Formula; Space group; Case; Functional; Remark; Result; measured
hafnium zirconium nitride Hf₂Zr₂N₃; No. 160; neutral nitrogen-site vacancy (VN) (next to 6 Zr), -0.8% biaxial strain in the (0001) plane of the ordered structure, 28-atom supercell, referenced to the pure elements; DFT (PBE); -; E_form 3.19 eV; -
WSeTe; No. 164; -; rVV10; -; "length of lattice vector a 3.473 angstrom; c-axis lattice parameter 13.75 angstrom; D_calc 9.030 g/cm³; mean nearest-neighbor separation 2.646 angstrom; average layer-to-layer distance 6.874 angstrom"; -
PbGeO2; Pc; sheet, 2 layers; r2SCAN+rVV10; -; E_vac − E_CBM 2.47 eV; -
sodium lithium aluminum fluoride Na₂LiAlF₆; No. 225; -; SevenNet-0 (machine-learned potential); -; B0 54 GPa; -
MgCdTe2; R3m; under +0.75% of biaxial strain in the (0001) plane ({111} on the underlying cubic axes); WC; -; "theoretical largest spacing between adjacent energy levels near the Fermi level 1.231 eV; theoretical highest occupied to lowest unoccupied eigenvalue gap 1.231 eV"; -
Cu₆In₃AlGa₂O₁₂; No. 162; -; MACE-MPA-0 (machine-learned potential); -; E_f -1.43 eV/atom; -
GaBi intermetallic; -; (110) thin film, approximately 9 Å thick; DFT (PBE); -; theoretical band-gap energy 0.17 eV; -
ScInAl4N6; Cm; Cd substituting for Al (site 2 of 2), 8.33% Cd; DFT (PBE); -; "net spin magnetic moment per cell 0.999 μ_B; maximum local spin moment 0.263 μ_B"; -
ordered Sn₀.₄Si₀.₆C; No. 8; neutral tin-site vacancy (VSn) (site 1 of 2), 30 atoms/cell; DFT (PBE); -; "net spin magnetic moment per cell 2 μ_B; maximum local spin moment 0.357 μ_B"; -
AgCuAl₂ intermetallic; No. 160; (112̄0) face, 8.6-Å-thick slab; DFT (PBE); -; near-Fermi-level density of states (DOS, window half-width ≈ 0.2 eV) 0.384 states/eV per atom; -
Sn₅SiC₆; No. 157; -; PBE+D3; doubtful: it includes the strain energy of another functional's geometry; E_f 0.61 eV/atom; -
Ga4AlAs5; I-4; (100) surface, 18.2 Å film; DFT (PBEsol); -; E_vac − E_CBM 3.57 eV; -
indium gallium telluride InGaTe₅; No. 82; -; DFT (PBEsol); -; E_f -0.20 eV/atom; -
MgZnO2; -; (11-20) film, about 8 Å thick ({110} on the underlying cubic axes), with Hg for the outermost Zn; PBE+D3(BJ); -; E_vac − E_CBM 3.22 eV; -
scandium indium oxide ScInO₃; No. 33; -; DFT (PBEsol); doubtful; hole effective mass (harmonic mean over directions) 2.041 m₀; -
ordered AlP₀.₅As₀.₅; No. 156; -; HSE06@PBE; -; "theoretical largest spacing between adjacent energy levels near the Fermi level 2.006 eV; theoretical highest occupied to lowest unoccupied eigenvalue gap 2.006 eV"; -
rock-salt NaCl; No. 225; (110) face, 4.0-Å-thick slab; DFT (PBEsol); -; E_vac − E_CBM 1.94 eV; NaCl (rock salt, Fm-3m): electron affinity 0.5 eV (single crystal, from lowering of Na work function at Na colloids in NaCl, photoconductivity versus photoemission threshold)
GaBSb₂; No. 160; (112̄0) face, 4.0-Å-thick slab; DFT (PBEsol); -; valence band maximum below the vacuum level 4.92 eV; -
magnesium aluminum hydride MgAl₂H₈; No. 164; atomically thin sheet, 2-layer stack; r2SCAN meta-GGA; -; theoretical band-gap energy 5.27 eV; -
ordered MgSi₀.₇₅Ge₀.₂₅N₂; No. 1; -; DFT (PBEsol); doubtful: it includes the strain energy of another functional's geometry; ΔE_mix vs. Pna21 MgGeN₂ and Pna21 MgSiN₂ 3.532 meV per atom; -
MoPtNi intermetallic; No. 44; (100) face, 6.7-Å-thick slab; RPBE; -; workfunction 4.56 eV; -
AgAu₁₁In₂Sn₂ intermetallic; No. 139; -; PET-MAD-S 1.6 (machine-learned potential); doubtful: the cell and its end members may not have kept one structure; ΔE_mix vs. P4/mmm Ag₆InSn and P4/mmm Au₆InSn -6.309 meV per atom; -
titanium palladium aluminum arsenide TiPdAlAs; No. 31; -; PET-OMat-S (machine-learned potential); -; minimum optical phonon frequency ω_min at the Γ point (imaginary modes negative) 79.13 cm^-1; -
InGa3S4; P3m1; Al substituting for Ga (site 2 of 3), 1 in 12; PBE+D3(BJ); -; "theoretical largest spacing between adjacent energy levels near the Fermi level 1.353 eV; theoretical highest occupied to lowest unoccupied eigenvalue gap 1.353 eV"; -
ordered Ga₀.₆Al₀.₄As₀.₄Sb₀.₆; No. 8; neutral gallium-site vacancy (VGa) (next to 1 As and 3 Sb), relative to the pure elements, supercell of 30 atoms; DFT (PBE); doubtful: it includes the strain energy of another functional's geometry; E_form 1.54 eV; -
Si₂GeO₆; No. 5; -; SevenNet-0+D3(BJ) (machine-learned potential); -; volume per atom 13.0 Å^3/atom; -
ordered In₀.₂Ga₀.₄Al₀.₄As; No. 160; (112̄0) face, 6.1-Å-thick slab; PET-MAD-S 1.6 (machine-learned potential); -; surface energy 0.74 J m-2; -
MnP-type CrP; -; (100) face, 5.3-Å-thick slab; DFT (PBEsol); doubtful; "mean nearest-neighbor separation 2.298 angstrom; z_max − z_min of the slab's atomic positions 4.424 angstrom; shortest interatomic distance d_min 2.237 angstrom"; -
ruthenium gallium phosphide Ru₂GaP; No. 4; -; DFT (PBE); -; "length of lattice vector a 4.780 angstrom; unit-cell parameter b 4.824 angstrom; c-axis lattice parameter 4.864 angstrom; D_calc 8.996 g/cm³; mean nearest-neighbor separation 2.357 angstrom; angle β between the conventional lattice vectors a and c 94.58 deg"; -
SnCu intermetallic; -; (101̄0) thin film, ≈7 Å thick, Sn → Au substitution at the outermost Sn sites; PW91; doubtful; near-Fermi-level density of states (DOS, window half-width ≈ 0.2 eV) 0.415 states/eV per atom; -
tungsten molybdenum chromium nitride W₂MoCrN₄; No. 164; -; r2SCAN meta-GGA; doubtful; near-Fermi-level density of states (DOS, window half-width ≈ 0.4 eV) 0.460 states/eV per atom; -
SnCd₂Se₂Te; No. 156; phosphorus substituting for selenium (PSe) (next to 3 Cd and 3 Sn), substitution level 1/8; PET-OMat-S (machine-learned potential); -; substitution energy 1.18 eV; -